Simulation summary

PET-OMAD-S (machine-learned potential) run on Al2 Ni6 Y3 [Im-3m, No. 229], Hf_Y center, 1-in-12 replacement finished: substitution energy = 0.0 eV